Computed values

At the r2SCAN meta-GGA level, W2MoO9 (Cmmm) (remark: doubtful: it includes the strain energy of another functional's geometry) shows an energy of formation of -2.15 eV per atom.

According to DFT (PBE), Co2Ni3Si10 (I4/mmm) (remark: doubtful: it includes the strain energy of another functional's geometry) has an energy of formation of -0.39 eV per atom.

At the DFT-LDA level, LiPtAuGa (F-43m) shows an energy of formation of -0.49 eV per atom.

At the MACE-MPA-0 (machine-learned potential) level, Ca₃In₃CdPb (R-3m) shows an energy of formation of -0.25 eV per atom.

At the DFT-LDA level, ordered Ga₀.₅Al₀.₅N (Cm) shows an energy of formation of -1.29 eV per atom.

At the PBE+D3(BJ) level, Sr4BiSb (Cmcm) shows an energy of formation of -0.83 eV per atom.

According to MACE-MPA-0+D3(BJ) (machine-learned potential), CdZnSeTe (P3m1) has an energy of formation of -0.42 eV per atom.

At the PET-OMAD-S (machine-learned potential) level, In₄GaNAs₄ (I-4m2) shows an energy of formation of -0.08 eV per atom.

At the SevenNet-l3i5 (machine-learned potential) level, PbMg3Se2Te2 (Pm) shows an energy of formation of -0.85 eV per atom.

According to PET-OMat-S (machine-learned potential), Cs₄PtPdC₄ (P-3m1) has an energy of formation of -0.09 eV per atom.

According to DFT-LDA, Ge₅Sn₇ (Cm) (remark: doubtful: it includes the strain energy of another functional's geometry) has an energy of formation of 0.07 eV per atom.

According to PET-OMat-S+D3(BJ) (machine-learned potential), AlTaCl₈ (P2) has an energy of formation of -1.68 eV per atom.

According to DFT (PBEsol), W₂TiVS₈ (Cmm2) has an energy of formation of -0.75 eV per atom.

At the MACE-MPA-0 (machine-learned potential) level, Hf₃NbO₈ (Cmmm) shows an energy of formation of -3.37 eV per atom.

At the DFT (PBE) level, Pr₇V₄C₉ (C2/m) shows an energy of formation of -0.14 eV per atom.

At the SevenNet-l3i5 (machine-learned potential) level, CuMgAlAs₂ (Pmmm) shows an energy of formation of -0.01 eV per atom.

At the rev-vdW-DF2 level, Hf2S3Te (P3m1) shows an energy of formation of -1.30 eV per atom.

At the PET-OMat-S (machine-learned potential) level, Ge3Si (P2/m) shows an energy of formation of 0.02 eV per atom.

At the SCAN level, Mo₂SSe₂Te (P3m1) (P3m1 order with 27% unlike pairs) (remark: doubtful: it includes the strain energy of another functional's geometry) shows an energy of formation of -0.63 eV per atom.

According to r2SCAN meta-GGA, CeB₃C₃ (R3m) (remark: doubtful) has an energy of formation of -0.20 eV per atom.

At the AM05 level, NbTaSi2 (Pmm2) (remark: doubtful: it includes the strain energy of another functional's geometry) shows an energy of formation of -0.42 eV per atom.

At the r2SCAN+rVV10 level, Ag₃Pd₃Sn₂ (P-6m2) (remark: doubtful: it includes the strain energy of another functional's geometry) shows an energy of formation of -0.23 eV per atom.

According to DFT (PBEsol), TaNb₂VO₁₀ (P-4) has an energy of formation of -2.66 eV per atom.

According to PBE+D3(BJ), ordered W₀.₇₅Mo₀.₂₅Te₂ (Pm) has an energy of formation of -0.12 eV per atom.